* bare (111)-oriented copper surface, surface Cu atom (bonded to 9 Cu, and to Ti of the adsorbate; level with the adsorbate-free surface's top heavy atom) beside intact adsorbed Ti(OMe)4, θ = 1.14 nm⁻²: PBEsol ΔSCF on r²SCAN+rVV10 geometries (remark: its lab check passed, but had no case like this) Cu 2p3/2 BE (vs. E_F, one-point calibration to experiment) 932.60 eV, Cu 2p3/2 BE shift from the substrate signal -0.21 eV